We ran r2SCAN meta-GGA on rhombohedral Na$_{2}$Ca(CO$_{3}$)$_{2}$ (R-3, no. 148) and found that its energy offset between the first and second valence bands is 0.06 eV.
We ran r²SCAN+U on tetragonal Sr$_{3}$FeTiO$_{7}$ (I4mm, no. 107) and found that its transport spin polarisation is 100 %.
When triclinic FeSc$_{2}$VO$_{6}$ (P1, no. 1) is calculated with r²SCAN+U, the density of states effective mass for electrons is 22 m_e, the N$_{c}$ at 300 K is 2.6e+21 cm^-3, the E(next same-spin CB) − E(lowest CB) is 0.03 eV, the hole effective mass is 13 m_e, the effective hole mass for density of states calculations is 18 m_e and the effective valence band density of states (300 K) is 1.9e+21 cm^-3.
When HfNb2In (P4/mmm) is calculated with r2SCAN meta-GGA, the Hf-5d N(E$_{F}$) per eV per Hf atom is 0.93, the Nb-4d N(E$_{F}$) per eV per Nb atom is 1.20, the In-5s N(E$_{F}$) per eV per In atom is 0.029 and the In-5p N(E$_{F}$) per eV per In atom is 0.29.